Computed values

- hcp Zn (space group P63/mmc), +2.25% biaxial strain in the (11-20) plane: SevenNet-l3i5 (machine-learned potential) lowest optical phonon frequency at Γ (imaginary shown as negative) 47.70 1/cm